Computed values

At the DFT (r2SCAN) level, a complex of a hydrogen interstitial defect and a nitrogen interstitial defect in monoclinic HfO2 (P21/c) (μ_tot(q = +1) = 1 μB, μ_tot(q = 0) = 0 μB, q = 0 in a metastable atomic configuration) (remark: one charge is never the lowest (negative U); such barriers missed their lab check, and real ones can be far lower) shows a classical capture barrier from the configuration-coordinate curves (electron capture at charge +1) of 0.64 eV and a Marcus capture barrier (electron capture at charge +1) of 0.64 eV. According to DD-r²SCAN, a gallium–nitrogen divacancy in wurtzite GaN (M_tot = 1 μ_B at q = +1, M_tot = 0 μ_B at q = 0) (remark: from an extrapolated curve; such barriers missed their lab check, and real ones can be far lower) has a classical capture barrier from the configuration-coordinate curves (hole capture at charge 0) of 0.45 eV. At the HISS level, Co on Si's site in diamond cubic Si (Fd-3m) (net spin 1 μB at charge 0 and 2 μB at charge -1) (remark: may be a broken-symmetry spin state; from an extrapolated curve; such barriers missed their lab check, and real ones can be far lower) shows a classical capture barrier from the configuration-coordinate curves (electron capture at charge 0) of 0.87 eV and a classical capture barrier from the configuration-coordinate curves (hole capture at charge -1) of 1.00 eV. At the hybrid DFT (HSE06) level, Au on Si's site in β-Si3N4 (P63/m) (net spin 0 μB at charge -1 and 1 μB at charge -2, in a metastable form at charge -1) (remark: a lower electronic state was found; from an extrapolated curve; such barriers missed their lab check, and real ones can be far lower) shows a classical capture barrier from the configuration-coordinate curves (hole capture at charge -2) of 1.06 eV. According to DFT (r2SCAN), Ir on Si's site in 4H-SiC (P63mc) (on the hexagonal site of Si, net spin 1 μB at charge 0 and 2 μB at charge -1) (remark: from an extrapolated curve; such barriers missed their lab check, and real ones can be far lower) has a classical capture barrier from the configuration-coordinate curves (electron capture at charge 0) of 0.12 eV. According to hybrid DFT (HSE06), Pt on Ga's site in InGaZnO4 (P2/m) (with its cations ordered, net spin 0 μB at charge +1 and 1 μB at charge 0) (remark: such barriers missed their lab check, and real ones can be far lower) has a classical capture barrier from the configuration-coordinate curves (electron capture at charge +1) of 0.08 eV, a Marcus capture barrier (electron capture at charge +1) of 0.08 eV, a classical capture barrier from the configuration-coordinate curves (hole capture at charge 0) of 0.02 eV and a Marcus capture barrier (hole capture at charge 0) of 0.01 eV. At the DD-r²SCAN level, phosphorus replacing silicon in α-quartz SiO2 (P3221) (μ_tot(q = 0) = 1 μB, μ_tot(q = -1) = 0 μB, q = -1 in a metastable atomic configuration) (remark: one charge is never the lowest (negative U); such barriers missed their lab check, and real ones can be far lower) shows a classical capture barrier from the configuration-coordinate curves (electron capture at charge 0) of 0.06 eV and a Marcus capture barrier (electron capture at charge 0) of 0.07 eV. According to DFT (r2SCAN), aluminum replacing indium in c-In2O3 (6-coordinate In site, mean In–O bond length 2.19 Å, spin-only moments 1 μB (charge +1) and 0 μB (charge 0), charge 0 in a higher-lying local minimum) (remark: the host also self-traps holes; from an extrapolated curve; such barriers missed their lab check, and real ones can be far lower) has a classical capture barrier from the configuration-coordinate curves (hole capture at charge 0) of 0.15 eV and a Marcus capture barrier (hole capture at charge 0) of 0.20 eV. At the hybrid DFT (HSE06) level, chromium replacing gallium in beta-Ga2O3 (C2/m) (4-coordinate Ga site, mean Ga–O bond length 1.84 Å, spin-only moments 1 μB (charge +2) and 2 μB (charge +1), charge +1 in a higher-lying local minimum) (remark: the host also self-traps holes; such barriers missed their lab check, and real ones can be far lower) shows a classical capture barrier from the configuration-coordinate curves (hole capture at charge +1) of 0.00 eV and a Marcus capture barrier (hole capture at charge +1) of 0.00 eV. At the DD-r²SCAN level, Nb on Si's site in zinc-blende SiGe (F-43m) (an ordered alloy, net spin 0 μB at charge +1 and 1 μB at charge 0) (remark: one vibration describes it poorly; such barriers missed their lab check, and real ones can be far lower) shows a classical capture barrier from the configuration-coordinate curves (hole capture at charge 0) of 0.27 eV. At the HISS level, a vacancy of O in monoclinic ZrO2 (P21/c) (on the O site with 4 Zr neighbours at a mean 2.21 Å, net spin 1 μB at charge +1 and 0 μB at charge 0, in a metastable form at charge +1) (remark: such barriers missed their lab check, and real ones can be far lower) shows a classical capture barrier from the configuration-coordinate curves (electron capture at charge +1) of 0.21 eV and a Marcus capture barrier (electron capture at charge +1) of 0.19 eV.